DFT results

Within transition-state theory on RPBE//r2SCAN+rVV10, the etch step (*O)2SiF2 + CHF3(g) → (*O)SiF3 + *OCHF2 (CHF3 breaking the Si-O back bond; once the site has reacted with 1 HF) on amorphous SiO2 slab carrying 4.1 F atoms per nm² of surface (attack on the 1.60 Å bond of the Si with pre-reaction bonds to F (1.56, 1.57 Å) and O (1.60, 1.60 Å), in a cell of 1.45 nm²) (remark: r2SCAN+rVV10 missed its lab check on barriers; one patch of a glass that a learned potential made; one site of one small amorphous model; the surface is metastable, as it has a lower form) is found to have a log10 of the rate of passage through the TS in s⁻¹ per free site from the gas-phase reactant at 1 Torr and 25 °C of -50.2, a log10 of the rate of passage through the TS in s⁻¹ per free site from the gas-phase reactant at 1 Torr and 250 °C of -28.1 and a log10 of the rate of passage through the TS in s⁻¹ per free site from the gas-phase reactant at 1 Torr and 600 °C of -16.1.

Within transition-state theory on HSE06-D3(BJ)//r2SCAN+rVV10 with a ωB97M-V cluster correction, the etch step (*Ge)(*GeH)GeF2 + HF(g) → (*GeH)GeF3 + *GeH (HF breaking the Ge-Ge back bond; once the site has reacted with 1 HF) on Ge(110) surface with each topmost Ge atom bonded to one H atom (1.36 nm² surface cell) (remark: r2SCAN+rVV10 missed its lab check on barriers; a higher saddle may lie on the way) is found to have a log10 of the rate of passage through the TS in s⁻¹ per free site from the gas-phase reactant at 1 Torr and 25 °C of -21.4, a log10 of the rate of passage through the TS in s⁻¹ per free site from the gas-phase reactant at 1 Torr and 250 °C of -11.0, a log10 of the rate of passage through the TS in s⁻¹ per free site from the gas-phase reactant at 1 Torr and 600 °C of -5.4, a log base 10 of the per-second reaction rate constant of the adsorbed species at 25 °C of -17.1, a log base 10 of the per-second reaction rate constant of the adsorbed species at 250 °C of -4.7 and a log base 10 of the per-second reaction rate constant of the adsorbed species at 600 °C of 2.0.

The reaction Si3H8(g) + H* → SiH3* + Si2H6(g) (exchange with a surface group; the molecule's Si atom gives one of its own H atoms to the leaving group, and takes the surface's) at a surface Si atom on H-covered Si(001)-2×1, strained by +1.5% in its plane (2.44 nm² surface cell) was studied in transition-state theory on HSE06-D3(BJ)//r2SCAN+rVV10 (remark: not checked against measurements), where its log rate (base 10, s⁻¹ per free site) with the gas at 1 Torr as the initial state, at 400 °C equals -8.7, its log rate (base 10, s⁻¹ per free site) with the gas at 1 Torr as the initial state, at 600 °C equals -6.2, its log rate (base 10, s⁻¹ per free site) with the gas at 1 Torr as the initial state, at 800 °C equals -4.7, its log rate (base 10, s⁻¹ per free site) with the gas at 1 Torr as the initial state, at 1000 °C equals -3.6, its log10[k(400 °C)/s⁻¹], starting from the adsorbed state equals -1.4 and its log10[k(600 °C)/s⁻¹], starting from the adsorbed state equals 1.9.